{"formula": "WTiS2Se2", "sg": "P3m1", "xc": "rev-vdW-DF2", "density of states within about 0.2 eV of the Fermi energy [states/eV per atom]": 0.274}
{"formula": "SrMg2Hg2", "sg": "I4/mmm, no. 139", "case": "(100) plane strained biaxially by +2.4%", "xc": "PBEsol", "remark": "doubtful: the k-mesh, or the interpolation on it, may be too coarse", "density of states within about 0.2 eV of the Fermi energy [states/eV per atom]": 0.548, "strain energy E_s [meV per atom]": 0.858, "mean biaxial stress (tension positive) [GPa]": -0.075}
{"formula": "VSnS3Se", "sg": "Pm, no. 6", "xc": "rev-vdW-DF2", "density of states within about 0.2 eV of the Fermi energy [states/eV per atom]": 0.431, "spin polarization near E_F [%]": 41.31, "largest local spin magnetic moment μ_spin [Bohr magnetons]": 0.653}
{"formula": "MnPd2Al4", "sg": "R-3m", "xc": "BEEF-vdW", "density of states within about 0.2 eV of the Fermi energy [states/eV per atom]": 0.599, "spin polarization near E_F [%]": -62.62, "largest local spin magnetic moment μ_spin [Bohr magnetons]": 2.026}
{"formula": "MnPd2Zn", "sg": "Fm-3m", "xc": "LDA", "density of states within about 0.2 eV of the Fermi energy [states/eV per atom]": 0.581, "⟨v_F⟩ [10⁵ m/s]": 4.703, "spin polarization near E_F [%]": -41.28, "largest local spin magnetic moment μ_spin [Bohr magnetons]": 3.581}
{"formula": "Heusler MnFe2Si", "case": "(001) plane strained biaxially by +3%", "xc": "MS-B86bl", "density of states within about 0.2 eV of the Fermi energy [states/eV per atom]": 0.473, "⟨v_F⟩ [10⁵ m/s]": 1.896, "spin polarization near E_F [%]": 97.20, "largest local spin magnetic moment μ_spin [Bohr magnetons]": 2.543, "mean biaxial stress (tension positive) [GPa]": 7.786}
{"formula": "permingeatite (Cu3SbSe4)", "case": "(110) plane strained biaxially by -0.75%", "xc": "BEEF-vdW", "density of states within about 0.2 eV of the Fermi energy [states/eV per atom]": 0.288}
{"formula": "BaZrPd2Sb2", "sg": "P-3m1, no. 164", "case": "(0001) plane strained biaxially by +1.5%", "xc": "LDA", "density of states within about 0.2 eV of the Fermi energy [states/eV per atom]": 0.508}
{"formula": "HfNi2Si2", "sg": "I4/mmm, no. 139", "case": "uniaxially strained by -0.75% along [100]", "xc": "LDA", "density of states within about 0.2 eV of the Fermi energy [states/eV per atom]": 0.529}
{"formula": "Sr2Pt4Si3", "sg": "I-4m2, no. 119", "case": "(100) plane strained biaxially by -3%", "xc": "HSE06", "density of states within about 0.2 eV of the Fermi energy [states/eV per atom]": 0.385}
{"formula": "Mn2FeCoC4", "sg": "I-4, no. 82", "case": "uniaxially strained by -1.2% along [001]", "xc": "HSE06", "density of states within about 0.2 eV of the Fermi energy [states/eV per atom]": 0.244, "spin polarization near E_F [%]": 18.11, "largest local spin magnetic moment μ_spin [Bohr magnetons]": 2.855}
{"formula": "MnBSi", "sg": "P21/m, no. 11", "xc": "HSE06", "density of states within about 0.2 eV of the Fermi energy [states/eV per atom]": 0.051}
{"formula": "MnFeGe", "sg": "Pmmn, no. 59", "case": "(001) plane strained biaxially by +2.4%", "xc": "SCAN+rVV10", "density of states within about 0.2 eV of the Fermi energy [states/eV per atom]": 0.479, "spin polarization near E_F [%]": -35.76, "largest local spin magnetic moment μ_spin [Bohr magnetons]": 3.235}
{"formula": "Ir3AgCu4", "sg": "Cm, no. 8", "case": "(001) plane strained biaxially by -0.5%", "xc": "PBEsol", "density of states within about 0.2 eV of the Fermi energy [states/eV per atom]": 1.050, "strain energy E_s [meV per atom]": 0.614, "mean biaxial stress (tension positive) [GPa]": -1.569}
{"formula": "MnFeZn4", "sg": "Immm", "case": "+3.38% shear strain between [100] and [001]", "xc": "r²SCAN", "density of states within about 0.2 eV of the Fermi energy [states/eV per atom]": 0.350, "spin polarization near E_F [%]": -38.90, "largest local spin magnetic moment μ_spin [Bohr magnetons]": 3.816, "strain energy E_s [meV per atom]": 2.751, "shearing stress (τ) [GPa]": 1.889}
{"formula": "CoNi4Au3", "sg": "Cmmm, no. 65", "xc": "r2SCAN+rVV10", "density of states within about 0.2 eV of the Fermi energy [states/eV per atom]": 1.099, "spin polarization near E_F [%]": -73.63, "largest local spin magnetic moment μ_spin [Bohr magnetons]": 2.158}
{"formula": "TiNiZn5", "sg": "P4/mmm, no. 123", "case": "(001) plane strained biaxially by +1.6%", "xc": "r²SCAN", "density of states within about 0.2 eV of the Fermi energy [states/eV per atom]": 0.388, "mean biaxial stress (tension positive) [GPa]": 1.125}
{"formula": "BiTe", "sg": "P63/mmc, no. 194", "xc": "rSCAN", "remark": "doubtful", "density of states within about 0.2 eV of the Fermi energy [states/eV per atom]": 0.825, "energy difference ΔE vs. the rock salt (B1) structure [meV per atom]": 180.2}
{"formula": "Ba2Au6SiGe", "sg": "P4mm, no. 99", "xc": "SCAN", "density of states within about 0.2 eV of the Fermi energy [states/eV per atom]": 0.456}
{"formula": "VCr2Mn3", "sg": "P4/mmm, no. 123", "case": "+2.25% shear, axes [001] and [110]", "xc": "r²SCAN", "density of states within about 0.2 eV of the Fermi energy [states/eV per atom]": 1.219, "strain energy E_s [meV per atom]": 2.142, "shearing stress (τ) [GPa]": 2.643}
{"formula": "MoCo3", "sg": "I4/mmm, no. 139", "xc": "PBEsol", "density of states within about 0.2 eV of the Fermi energy [states/eV per atom]": 1.002, "⟨v_F⟩ [10⁵ m/s]": 2.540, "spin polarization near E_F [%]": -11.76, "largest local spin magnetic moment μ_spin [Bohr magnetons]": 0.954}
{"formula": "Zr3Rh4Ni", "sg": "P4/mmm, no. 123", "xc": "LDA", "remark": "doubtful: the average over energy may be far from the value at the Fermi level itself, and can even change the other way", "density of states within about 0.2 eV of the Fermi energy [states/eV per atom]": 0.590}
{"formula": "Fe2Si", "sg": "P-62m, no. 189", "xc": "SCAN", "density of states within about 0.2 eV of the Fermi energy [states/eV per atom]": 0.395, "spin polarization near E_F [%]": -66.30, "largest local spin magnetic moment μ_spin [Bohr magnetons]": 2.536}
{"formula": "LiMgPdPb", "sg": "F-43m, no. 216", "xc": "AM05", "density of states within about 0.2 eV of the Fermi energy [states/eV per atom]": 0.274, "⟨v_F⟩ [10⁵ m/s]": 9.491}